DFT results

VNi14Sn in P4/mmm was studied in DFT (r2SCAN), where its n(Sn 5p) per atom summed over filled states equals 3.2 and its Sn 5p-band center vs. E$_F$ (occupied states) equals -4.94 eV.